Compound, Symmetry, Case, Theory, Remark, Result
bare Mo(110), -, "band of the antisymmetric C-H stretch of CH3 bonded to C (4 modes per cell) at the reacting site after the step Ru(dmbd)(CO)3 → Ru(dmbd)(CO)2* + CO* (dmbd = 2,3-dimethylbutadiene), 1.1 nm² cell", r2SCAN+rVV10, such values missed their lab check in r2SCAN+rVV10; the product may have lower forms, minimum harmonic wavenumber among the band's modes 3050 cm^-1; max. harmonic freq. in the band 3116 cm^-1
amorphous SiO2 (4.1 F nm⁻²), -, "ligand transfer F* + Ga(NMe2)3 → NMe2* + GaF(NMe2)2, which hands NMe2 to a top Si atom (originally bonded to 3 O and 1 F), cell area 1.45 nm²", r2SCAN+rVV10, "one patch of a glass that a learned potential made; other bonds change too; the surface is metastable, as it has a lower form", ZPE(separated products) − ZPE(separated reactants) 0.01 eV
amorphous Ga-Zn-O with Ga:Zn = 1:5, -, "Zn atom (bonded to 4 O; 3.92 Å from the defect) at an O vacancy holding one H (charge -1; as H on metal; the missing O was bonded to 1 Ga and 3 Zn; nearest metals Ga at 1.6 Å, Zn at 1.8 Å, Zn at 2.1 Å, Zn at 2.7 Å and Ga at 3.2 Å)", HSE06 on r2SCAN geometries, "such values missed their lab check; a learned potential made the glass; metals trap two of the electrons, and in HSE06 such forms are almost never as stable as charge +1; the sign means little, as η is near 1", C_Q(⁶⁷Zn) -23.2 MHz
bixbyite indium sesquioxide, -, "Cd replacing In, 6-fold O-coordinated In site, mean distance 2.19 Å, total magnetic moment 1 μB for q = 0 and 0 μB for q = -1", HSE06 + one-dimensional multiphonon theory, "the host also self-traps holes; from an extrapolated curve; near or past the s-wave limit, so it only shows fast capture; such values missed their lab check badly, and real capture can be far faster", "direct MPE hole capture cross section at 300 K (initial charge -1) 3.8e-14 cm²; direct MPE hole capture cross section at 150 K (initial charge -1) 5.9e-14 cm²; direct MPE hole capture cross section at 450 K (initial charge -1) 3.3e-14 cm²; nonradiative hole capture coefficient at 300 K, direct multiphonon emission, for a centre initially in charge state -1 2e-07 cm³/s; E_a of the hole-capture cross-section σ_p(T) around 300 K (initial charge state q = -1) -0.01 eV"
the gas-phase oxidative addition Pt(CH3)2(CO)2 + Si2H6 → Pt(SiH3)2(CH3)2(CO)2, -, -, transition-state theory with Eckart tunneling on r2SCAN-D4//ωB97X-D3(BJ), the same calculation in ωB97M-V missed its lab check on rates; may be far slower at low pressure, common logarithm of the high-pressure limiting rate coefficient in cm³ molecule⁻¹ s⁻¹ at 100 °C -27.4; common logarithm of the high-pressure limiting rate coefficient in cm³ molecule⁻¹ s⁻¹ at 200 °C -24.8; common logarithm of the high-pressure limiting rate coefficient in cm³ molecule⁻¹ s⁻¹ at 300 °C -23.1; common logarithm of the high-pressure limiting rate coefficient in cm³ molecule⁻¹ s⁻¹ at 400 °C -21.9
Ho-doped polar orthorhombic ZrO2 (Pca2₁) with Ho on 12.5% of cation sites and charge-compensating vacancies on 3.12% of O sites, -, "fully relaxed, single Zr28Ho4O62 SQS", PBEsol, not checked against measurements; a more distorted form of the stress-free polar phase is lower, ε_∞ (mean) 5.30
metallic rhodium, Fm-3m, "cleavage along a (111) plane doped with In at Rh sites, 1 In per 4 primitive in-plane unit cells (planar density 4.0 × 10¹⁴ cm⁻²), electrically neutral cell, fracture plane between layers initially 2.19 Å apart", r2SCAN, r2SCAN probably overstates the clean faces' magnetism, unrelaxed cleavage energy at full separation 4.075 J/m^2
Os, P63/mmc, "free-standing 0.65 nm thick (0001) film, 3 atomic layers, with 7.7 F atoms/nm² adsorbed in an ordered layer on the top face, 300 K, current along [1-100]", PBEsol on rescaled r2SCAN geometries, not checked against measurements, ballistic-limit G/W 9.44 G₀/nm; ballistic Landauer conductance per cross-sectional area G/A 1.13 ×10¹⁵ S/m²; Sharvin conductance per unit area relative to the bulk value 0.997; CRTA conductivity divided by the bulk value at identical τ 0.884; fraction of the adsorbate-free film's ballistic conductance along the same lattice direction 0.768
reaction of Ti(OH)3Br with H2O to form Ti(OH)4 and HBr in the gas phase, -, -, ωB97X-D3(BJ), -, activation entropy ΔS‡ at 298 K and 1 bar for the singlet pathway from isolated reactants -152.7 J/(mol K); zero-point energy of the singlet transition state relative to the separated reactants -4.2 kJ/mol
hydrogen interstitial defect in amorphous In-Ga-Mg oxide of metal composition In:Ga:Mg = 1:1:1, -, average of 4 sites where the hydroxyl oxygen has 2 In and 1 Mg neighbors, HSE06, a learned potential made the glass; not checked against measurements, "lowest single-step proton hopping barrier between O atoms, charge state +1 0.48 eV"
lone In ad-atom on Ta(110), -, -, r2SCAN+rVV10, -, "closest Ta separation at the energetically most favourable adsorption site 2.83 Å; Δz from the clean surface's topmost atom, at the most stable binding site 2.23 Å; atoms-in-molecules (AIM) charge at the lowest-energy site -0.12 e; abs(m_s) of the adatom from Hirshfeld partitioning, lowest-energy adsorption site 0.00 Bohr magnetons"
P4̅m2 InAlP2 with Ge at 1.4×10²¹ cm⁻³ on 6.25% of P sites, -, "ordered alloy, periodically repeated neutral dopants, lattice constants fixed at the undoped r2SCAN values, no SOC", TASK on r2SCAN geometries, not checked against measurements; its carriers are neither clearly free nor bound, total magnetization per dopant atom 0.90 Bohr magnetons; site-projected magnetic moment of Ge 0.19 Bohr magnetons; magnetic moment μ_NN on the neighbors of Ge 0.10 Bohr magnetons
HfZrO4, Pc, "Sc on Hf's site next to Ta on Hf's site, polar orthorhombic phase, Hf and Zr in alternate (001) planes, charge +1, spin 1/2, about C1 symmetry, nucleus: O with 1 Sc at 2.16 Å, 1 Hf at 2.25 Å and 1 Zr at 2.27 Å, with the most spin", PBEsol on HSE06 geometries, -, a_iso(¹⁷O) -21.6 MHz; ¹⁷O anisotropic hfi parameter (A∥ − a)/2 -79.2 MHz; eQV_zz/h at the ¹⁷O nucleus -8.18 MHz; Voronoi spin population of the atom 0.537 electrons
baddeleyite (zirconium oxide), -, "complex of C replacing O and Nb replacing Zr, net charge -2, electron spin 1/2, host O site with 4 bonds to Zr averaging 2.21 Å, symmetry close to C1", r2SCAN on HSE06 geometries, -, sum of C atomic spin populations 0.00 electrons; sum of Nb atomic spin populations 0.67 electrons; sum of O atomic spin populations 0.18 electrons; sum of Zr atomic spin populations 0.15 electrons
amorphous Ga-Zn-O with Ga:Zn = 1:1, -, "Ga atom (bonded to 5 O; 3.69 Å from the defect) at an O vacancy (charge 0; the missing O was bonded to 2 Ga and 1 Zn; nearest metals Zn at 1.5 Å, Ga at 1.6 Å, Ga at 2.5 Å, Zn at 3.0 Å and Ga at 3.3 Å)", HSE06 on r2SCAN geometries, such values missed their lab check; a learned potential made the glass, ⁷¹Ga quadrupolar coupling constant C_Q -22.0 MHz
α-aluminium oxide, -, "complex of Ca replacing Al and Zn replacing Al, lowest-energy structure taken separately for each charge", HSE06, the supercell may bias an open shell's anisotropy; not checked against measurements, "(0/-1) charge transition level above the VBM at -1.5% hydrostatic volume change 1.273 eV; (0/-1) charge transition level above the VBM at +1.5% hydrostatic volume change 1.329 eV; Fermi level above E_V at which the stable charge state changes between 0 and -1, with -2% biaxial strain in the (001) plane 1.284 eV; Fermi level above E_V at which the stable charge state changes between 0 and -1, with +2% biaxial strain in the (001) plane 1.140 eV; ε(0/-1) − E_VBM for the lowest-energy orientation under [100] uniaxial stress at -1% strain 1.304 eV; ε(0/-1) − E_VBM for the lowest-energy orientation under [100] uniaxial stress at +1% strain 1.290 eV"
amorphous oxide with a metal composition of In:Ga:Zn = 1:4:1, -, "O atom (bonded to 1 In, 1 Ga and 1 Zn; 2.57 Å from the defect) at an O vacancy holding two H (charge 0; as two H on metals; the missing O was bonded to 1 In, 1 Ga and 1 Zn; nearest metals Ga at 1.7 Å, Zn at 2.1 Å, In at 2.3 Å, Ga at 3.3 Å and Ga at 3.7 Å)", r2SCAN, "such values missed their lab check; a learned potential made the glass; the sign means little, as η is near 1", electric quadrupole coupling constant C_Q of the O-17 nucleus -4.26 MHz; EFG tensor asymmetry 0.90
aluminum arsenide, -, "complex of C replacing As and the As vacancy, charge +2, Cs symmetry, local vibrational mode: the 2nd highest of 8", r2SCAN, the structure may be metastable in r2SCAN, kinetic energy distribution (KED) fraction for the C atom in the defect 0.83; fraction of the mode's kinetic energy on an Al atom 2.03 Å from the defect's C (larger fraction of 2 such atoms) 0.08; fraction of the mode's kinetic energy on an Al atom 2.03 Å from the defect's C (smaller fraction of 2 such atoms) 0.08; angular deviation from ⟨110⟩ of the motion of the carbon atom in the defect 0 deg
In–P oxidation by H2O2(aq) in InP modeled as the In(OH)2(H2O)-PH2 cluster, -, "reactants plus 2 explicit H2O, etchant conc. 1 M, multistep oxidative route", LC-ωPBE-D3(BJ)/SMD//B3LYP-D4, "this method missed its lab check; no saddle was found, so a constrained structure stands in for it; includes the metal's uptake of water; the metal may hold too few waters", "ΔG_TS2 relative to the free reactants (In-O bond forming, T = 25 °C) -327.2 kJ/mol"
previously adsorbate-free (10-10) face of GaN loaded with 4.1 HBr per square nanometer, -, cell area 0.99 nm², r2SCAN+rVV10, -, "modification-induced vacuum level shift, measured against the potential deep inside the slab 1.16 eV"
Al(CH3CH(CH2)CH3)2(EtCp) adsorbed on Al-terminated Ni2Al3(10-11), -, -, RPBE//rev-vdW-DF2, "the same calculation in rev-vdW-DF2 missed its lab check; an adsorbate's ring lies on the surface, and has nearly left its metal", adsorbate binding energy (negative = attractive) -0.19 eV; formation energy E_f with respect to solid aluminum and gaseous CH4 and H2 14.30 eV
(2×2)-O_hcp/Ru(0001) at θ_O = 0.25, -, "Br atom (bonded to Si, and to Ru of the surface; one of 3 alike) of intact adsorbed SiBr4, 0.99 nm⁻² coverage", r2SCAN on r2SCAN+rVV10 geometries, "at best metastable, as a reacted form is lower", "initial-state Bader charge of Br (no core hole) -0.52 e; net Bader charge of the core-ionized bromine atom, core-hole charge included 0.01 e; core-hole-induced increase in the adsorbate's Bader electron count (overestimates CT) 0.62"
ordered In0.5Al0.5P, P-4m2, Ir replacing Al, HSE06, a charge may not be stable, highest stable charge q 2 e; lowest stable charge state q -2 e
perovskite BaTiO3 with 4 La for Ba and 4 Sc for Ti in 8 formula units, -, "one quasi-random cell, stress-free, space group Cc, pseudocubic axes a ≤ b ≤ c, single domain at 0 K and fixed strain", PBEsol, "the same calculation in r2SCAN+rVV10 missed its lab check; the cell is polar, so this may be a frozen ferroelectric's response", isotropic average of the static dielectric tensor 53.3; static relative permittivity along the a axis 54.4; static permittivity ε_b 54.4; static k value in the c direction 51.1
amorphous Ga-Zn-O with Ga:Zn = 1:2, -, "O atom (neighbours Zn at 1.95 Å (which has 4 O), Zn at 2.00 Å (4 O), Ga at 2.04 Å (4 O), Zn at 2.05 Å (4 O); 2.57 Å from the defect) at interstitial H (charge -1; as H on metal; nearest metals Ga at 1.7 Å, Zn at 1.7 Å, Ga at 2.6 Å, Zn at 2.9 Å and Zn at 3.3 Å)", r2SCAN, such values missed their lab check; a learned potential made the glass; usually not the lowest form at this charge, electric quadrupole coupling constant C_Q of the O-17 nucleus 2.87 MHz; EFG tensor asymmetry 0.36
diamond cubic Si, Fd-3m, "Al on Si's site next to Sn on Si's site, net spin 1 μB at charge 0 and 0 μB at charge -1", HSE06, the pair isn't bound at some charges, ε(0/-1) − E_v 0.20 eV; E_c − ε(0/-1) 0.94 eV
gas-phase protolysis of bis(ethylene)(cyclopentadienyl)rhodium(I) with HBr to Rh(C2H4)2Br + CpH, -, -, PW6B95-D3(BJ)//ωB97X-D3(BJ), the same calculation in ωB97M-V missed its lab check on activation energies, 298 K activation enthalpy for the singlet channel measured from the separated-reactant asymptote 72.8 kJ/mol
the gas-phase dissociative ionization e⁻ + Hf(vinyl)(NMe2)3 → Hf(NMe2)3 + C2H3⁺ + 2 e⁻, -, -, B2GP-PLYP-D3(BJ)//ωB97X-D3(BJ), not checked against measurements, 0 K thermochemical limit for the reaction 12.52 eV
ordered Ga0.875Al0.125As, F-43m, "W replacing Al, ordered phase of the alloy", DD-RSH-CAM, -, "d_min(W–As), q = 0 2.48 Å; W displacement from the ideal lattice site, charge state 0 0.10 Å; d_min(W–As), q = -1 2.42 Å; W displacement from the ideal lattice site, charge state -1 0.02 Å"
bare W(110), -, "O atom (in C11H10Co2O5; bonded to C, and to 3 W of the surface) of the adsorbed product of the step CCTBA → CO* + C11H10Co2O5* (CCTBA dissociates at its Co-C bond), coverage 0.88 per nm²", r2SCAN on r2SCAN+rVV10 geometries, the product may have lower forms, "initial-state Bader charge of O (no core hole) -1.17 e; net Bader charge of the core-ionized oxygen atom, core-hole charge included -0.78 e; core-hole-induced increase in the adsorbate's Bader electron count (overestimates CT) 0.81"
"AlAs:Be (F-43m, [Be] = 1.4×10²¹ cm⁻³, 6.25% of the Al sublattice)", -, "periodically doped with neutral impurities, r2SCAN cell parameters from before doping", r2SCAN, not checked against measurements, average linear lattice strain if the cell were allowed to relax -0.492 %; relative change in lattice parameter per unit dopant concentration -3.61 Å³; calculated band gap change due to dopant-induced lattice strain alone -0.022 eV
Al2SbAs, P-4m2, "Bi on Al's site, an ordered alloy", r2SCAN+rVV10 with HSE06 band edges, "spin-orbit coupling matters here, and is left out", ε(+1/0) − E_v 0.60 eV; E_c − ε(+1/0) 0.73 eV